Simulation summary

1. a-InGaZnO$_{4}$ obtained at a quenching rate of 270 K ps⁻¹, O atom (neighbours Zn at 1.97 Å (which has 4 O), Zn at 1.99 Å (4 O), In at 2.16 Å (4 O), Zn at 2.24 Å (4 O); 4.4 Å from the defect) at an O vacancy holding one H (charge 0; as H on metal; the missing O was bonded to 1 In and 2 Ga; nearest metals Ga at 1.7 Å, Ga at 1.7 Å, Zn at 2.9 Å, In at 3.4 Å and Zn at 3.5 Å): r²SCAN (remark: a learned potential made the glass; this form is never the stable one in HSE06) net s spin on the atom (in its PAW sphere) 0.008 electrons, net p spin on the atom (in its PAW sphere) 0.096 electrons
2. amorphous In-Ga-Zn oxide (In:Ga:Zn = 1:3:6), O atom (neighbours Ga at 1.89 Å (which has 5 O), Ga at 1.90 Å (3 O), In at 2.16 Å (6 O), Zn at 2.32 Å (5 O); 3.0 Å from the defect) at an O vacancy with one H 2.3 Å away (charge 0; as H on metal; the missing O was bonded to 1 Ga and 2 Zn; the metals nearest to the vacant site are Ga at 1.7 Å, Zn at 1.8 Å, Zn at 2.2 Å, Zn at 2.6 Å and Ga at 3.2 Å): r²SCAN (remark: a learned potential made the glass; this form is never the stable one in HSE06) net s spin on the atom (in its PAW sphere) 0.004 electrons, net p spin on the atom (in its PAW sphere) 0.032 electrons
3. amorphous In-Ga-Zn oxide (In:Ga:Zn = 5:1:6), O atom (neighbours Zn at 1.91 Å (which has 3 O), In at 2.14 Å (6 O), In at 2.20 Å (6 O); 2.99 Å from the defect) at an O vacancy holding one H (charge 0; as H on metal; the missing O was bonded to 1 In, 1 Ga and 1 Zn; nearest metals Zn at 1.7 Å, Ga at 1.8 Å, In at 2.3 Å, Zn at 3.4 Å and Zn at 3.5 Å): r²SCAN (remark: a learned potential made the glass; it may ionize in a larger cell; this form is never the stable one in HSE06) net s spin on the atom (in its PAW sphere) 0.006 electrons, net p spin on the atom (in its PAW sphere) 0.062 electrons
4. a-GaZnO (Ga:Zn = 1:5), Zn atom (neighbours O at 1.96, 2.00 and 2.09 Å; nearest metal Zn at 2.75 Å; 2.11 Å from the defect) with the most spin in its sphere at an O vacancy holding one H (charge 0; as H on metal; the missing O was bonded to 4 Zn; nearest metals Zn at 2.0 Å, Zn at 2.0 Å, Zn at 2.1 Å, Zn at 2.3 Å and Zn at 3.5 Å): LAK on r2SCAN geometries (remark: a learned potential made the glass; it may ionize in a larger cell; this form is never the stable one in HSE06) net s spin on the atom (in its PAW sphere) 0.077 electrons, net p spin on the atom (in its PAW sphere) 0.057 electrons, net d spin on the atom (in its PAW sphere) 0.006 electrons
5. a-InZnO (In:Zn = 5:1), Zn atom (neighbours O at 1.85, 1.86 and 1.94 Å; H at 1.75 Å; nearest metal In at 3.08 Å; 1.75 Å from the defect) at interstitial H (charge 0; as H on metal; nearest metals Zn at 1.8 Å, In at 2.2 Å, In at 2.8 Å, In at 3.0 Å and Zn at 3.1 Å): HSE06 on r2SCAN geometries (remark: a learned potential made the glass; the structure isn't a minimum in HSE06; this form is never the stable one in HSE06) net s spin on the atom (in its PAW sphere) -0.015 electrons, net p spin on the atom (in its PAW sphere) 0.008 electrons, net d spin on the atom (in its PAW sphere) 0.070 electrons
6. a-InGaZnO (In:Ga:Zn = 5:1:3), In atom (neighbours O at 2.07, 2.12, 2.15 and 2.23 Å; nearest metal Ga at 2.98 Å; 2.04 Å from the defect) with the most spin in its sphere at an O vacancy with one H 2.3 Å away (charge 0; as H on metal; the missing O was bonded to 3 In and 1 Zn; the metals nearest to the vacant site are In at 1.9 Å, In at 2.0 Å, In at 2.7 Å, Zn at 2.7 Å and In at 3.4 Å): r²SCAN (remark: a learned potential made the glass; the structure isn't a minimum in HSE06; this form is never the stable one in HSE06) net s spin on the atom (in its PAW sphere) 0.051 electrons, net p spin on the atom (in its PAW sphere) 0.057 electrons, net d spin on the atom (in its PAW sphere) 0.009 electrons
7. Ga$_{2}$O$_{3}$ in the amorphous phase, Ga atom (neighbours O at 1.86, 1.86, 1.97 and 2.01 Å; nearest metal Ga at 2.66 Å; 1.8 Å from the defect) at an O vacancy with one H 3.0 Å away (charge 0; as H on metal; the missing O was bonded to 3 Ga; the metals nearest to the vacant site are Ga at 1.2 Å, Ga at 1.8 Å, Ga at 2.5 Å, Ga at 3.1 Å and Ga at 3.2 Å): LAK on r2SCAN geometries (remark: a learned potential made the glass; this form is never the stable one in HSE06) net s spin on the atom (in its PAW sphere) 0.019 electrons, net p spin on the atom (in its PAW sphere) 0.029 electrons, net d spin on the atom (in its PAW sphere) 0.020 electrons
8. a-InGaZnO (In:Ga:Zn = 1:1:2), In atom (neighbours O at 2.15, 2.16, 2.19, 2.20, 2.33 and 2.60 Å; nearest metal Zn at 3.16 Å; 3.96 Å from the defect) at an O vacancy holding one H (charge 0; as H on metal; the missing O was bonded to 1 In, 1 Ga and 1 Zn; nearest metals In at 2.0 Å, Zn at 2.2 Å, Ga at 2.4 Å, Zn at 3.1 Å and Zn at 3.2 Å): r²SCAN (remark: a learned potential made the glass; it may ionize in a larger cell; this form is never the stable one in HSE06) net s spin on the atom (in its PAW sphere) 0.005 electrons, net p spin on the atom (in its PAW sphere) 0.002 electrons, net d spin on the atom (in its PAW sphere) 0.000 electrons
9. a-InGaZnO (In:Ga:Zn = 10:1:1), O atom (neighbours In at 2.13 Å (which has 5 O), In at 2.20 Å (4 O), In at 2.23 Å (6 O), In at 2.36 Å (6 O); 3.44 Å from the defect) at an O vacancy holding one H (charge 0; as H on metal; the missing O was bonded to 4 In; nearest metals In at 1.9 Å, In at 2.0 Å, In at 2.5 Å, In at 2.9 Å and In at 4.1 Å): r²SCAN (remark: a learned potential made the glass; it may ionize in a larger cell; this form is never the stable one in HSE06) net s spin on the atom (in its PAW sphere) 0.006 electrons, net p spin on the atom (in its PAW sphere) 0.043 electrons
10. a-GaZnO (Ga:Zn = 1:1), O atom (neighbours Ga at 1.85 Å (which has 4 O), Ga at 1.89 Å (3 O), Ga at 1.97 Å (5 O); 2.77 Å from the defect) at an O vacancy holding one H (charge 0; as H on metal; the missing O was bonded to 3 Ga; nearest metals Ga at 1.6 Å, Ga at 2.0 Å, Ga at 2.1 Å, Zn at 3.2 Å and Zn at 3.3 Å): HSE06 on r2SCAN geometries (remark: a learned potential made the glass; it may ionize in a larger cell; this form is never the stable one in HSE06) net s spin on the atom (in its PAW sphere) 0.009 electrons, net p spin on the atom (in its PAW sphere) 0.067 electrons
11. a-InGaZnO (In:Ga:Zn = 2:1:1), Ga atom (neighbours O at 1.79, 1.82 and 1.84 Å; H at 1.73 Å; nearest metal Zn at 3.15 Å; 1.73 Å from the defect) at an O vacancy holding one H (charge 0; as H on metal; the missing O was bonded to 2 In and 1 Ga; nearest metals In at 1.7 Å, Ga at 2.0 Å, In at 2.2 Å, Zn at 3.8 Å and In at 3.9 Å): HSE06 on r2SCAN geometries (remark: a learned potential made the glass; it may ionize in a larger cell; this form is never the stable one in HSE06) net s spin on the atom (in its PAW sphere) 0.009 electrons, net p spin on the atom (in its PAW sphere) 0.027 electrons, net d spin on the atom (in its PAW sphere) 0.006 electrons
12. a-InGaZnO (In:Ga:Zn = 1:4:1), Ga atom (neighbours O at 1.78, 1.93 and 2.11 Å; nearest metal Ga at 2.99 Å; 2.85 Å from the defect) with the most spin in its sphere at an O vacancy holding one H (charge 0; as H on metal; the missing O was bonded to 1 In and 2 Ga; nearest metals Ga at 1.7 Å, In at 2.2 Å, Ga at 2.9 Å, Ga at 3.2 Å and Ga at 3.6 Å): HSE06 on r2SCAN geometries (remark: a learned potential made the glass; it may ionize in a larger cell; this form is never the stable one in HSE06) net s spin on the atom (in its PAW sphere) 0.169 electrons, net p spin on the atom (in its PAW sphere) 0.083 electrons, net d spin on the atom (in its PAW sphere) 0.015 electrons
13. a-InGaO (In:Ga = 1:5), In atom (neighbours O at 2.09, 2.14, 2.20, 2.26, 2.31 and 2.33 Å; H at 2.17 Å; nearest metal Ga at 2.92 Å; 2.17 Å from the defect) at an O vacancy with one H 3.3 Å away (charge 0; as H on metal; the missing O was bonded to 3 Ga; the metals nearest to the vacant site are Ga at 1.4 Å, Ga at 1.8 Å, Ga at 2.2 Å, Ga at 3.2 Å and Ga at 3.6 Å): LAK on r2SCAN geometries (remark: a learned potential made the glass; this form is never the stable one in HSE06) net s spin on the atom (in its PAW sphere) 0.003 electrons, net p spin on the atom (in its PAW sphere) 0.002 electrons, net d spin on the atom (in its PAW sphere) 0.001 electrons
14. amorphous In-Ga-Zn oxide (In:Ga:Zn = 3:1:1), In atom (neighbours O at 2.13, 2.14, 2.17 and 2.38 Å; nearest metal Zn at 3.06 Å; 2.32 Å from the defect) with the most spin in its sphere at an O vacancy holding one H (charge 0; as H on metal; the missing O was bonded to 2 In and 2 Zn; nearest metals Zn at 1.9 Å, In at 2.3 Å, In at 2.3 Å, Zn at 2.5 Å and Zn at 3.1 Å): LAK on r2SCAN geometries (remark: a learned potential made the glass; it may ionize in a larger cell; this form is never the stable one in HSE06) net s spin on the atom (in its PAW sphere) 0.160 electrons, net p spin on the atom (in its PAW sphere) 0.085 electrons, net d spin on the atom (in its PAW sphere) -0.001 electrons
15. amorphous In-Ga-Zn oxide (In:Ga:Zn = 4:2:3), O atom (neighbours Ga at 1.97 Å (which has 6 O), In at 2.10 Å (5 O), In at 2.11 Å (4 O); 3.18 Å from the defect) at an O vacancy with one H 3.1 Å away (charge 0; as H on metal; the missing O was bonded to 1 In, 1 Ga and 2 Zn; the metals nearest to the vacant site are Zn at 1.9 Å, In at 2.2 Å, In at 2.4 Å, Ga at 2.7 Å and Ga at 3.4 Å): LAK on r2SCAN geometries (remark: a learned potential made the glass; it may ionize in a larger cell; this form is never the stable one in HSE06) net s spin on the atom (in its PAW sphere) 0.008 electrons, net p spin on the atom (in its PAW sphere) 0.055 electrons
16. amorphous In-Ga oxide (In:Ga = 1:2), H atom (neighbours Ga at 1.63 Å (which has 3 O), In at 2.27 Å (5 O); nearest O at 2.63 and 2.65 Å) at an O vacancy holding one H (charge 0; as H on metal; the missing O was bonded to 3 Ga; nearest metals Ga at 1.6 Å, Ga at 1.9 Å, Ga at 2.3 Å, In at 3.3 Å and In at 3.7 Å): HSE06 on r2SCAN geometries (remark: a learned potential made the glass; it may ionize in a larger cell; this form is never the stable one in HSE06) net s spin on the atom (in its PAW sphere) 0.041 electrons